{"formula": "Li2Sr2Ni15", "sg": "R-3m", "xc": "r²SCAN", "energy of formation [eV/atom]": -0.01}
{"formula": "AgPtO2", "sg": "P2/m", "case": "(101) surface", "xc": "the study of adsorption in HSE06+D4 (starting from r²SCAN's structures)", "adsorption energy of H by HSE06+D4 [eV]": -2.085}
{"formula": "scandium telluride Sc₅Te₆", "sg": "C2/m", "xc": "r²SCAN", "elongation of the equilibrium shape": 1, "flatness of the equilibrium shape": 1.02, "share of the equilibrium shape on its main form of face [%]": 66, "mean surface energy of the equilibrium shape [J/m²]": 0.365, "formation energy of a 5 nm particle [eV per atom]": -1.308, "sphericity of the equilibrium shape": 0.81}
{"formula": "MgPt₂Ga₂ intermetallic", "sg": "P3̄m1", "case": "(011̄1) slab", "xc": "r²SCAN", "work function [eV]": 4.14}
{"formula": "Ag₂HgSiTe₂Se₂", "sg": "C2", "case": "neutral vacancy on the Te sublattice, Te-rich", "xc": "r²SCAN+rVV10", "defect formation energy [eV]": 1.51}
{"formula": "InMo₆Se₄S₄", "sg": "P1", "xc": "r²SCAN", "net moment [μB/atom]": 0.00}
{"formula": "Ga7Te10", "sg": "R32", "case": "Ta on Te's site", "xc": "the study of a defect (r²SCAN+rVV10, against HSE06's band edges)", "defect's formation energy in mid-gap, under the growth that favours it [eV]": 3.99}
{"formula": "cubic HgF₂", "xc": "r²SCAN", "net moment [μB/atom]": 0.00}
{"formula": "neodymium zinc vanadium oxide NdZn₃V₄O₁₂", "sg": "Im3̄", "case": "neutral vacancy on the O sublattice", "xc": "r²SCAN", "remark": "4f moments left out", "change of the net moment by a vacancy [μB]": 2}
{"formula": "indium aluminum nitride In₂AlN₃", "sg": "Cmc2₁", "xc": "r²SCAN", "electronic permittivity by r2SCAN": 6.09}
{"formula": "hexagonal YInO₃", "sg": "P6₃cm", "xc": "HSE", "computed least direct gap [eV]": 3.87}
{"formula": "NaLiAu2Ge2", "sg": "Pmn21", "case": "(011) surface", "xc": "r²SCAN", "adsorption energy of whole H2 in r2SCAN [eV]": -0.10}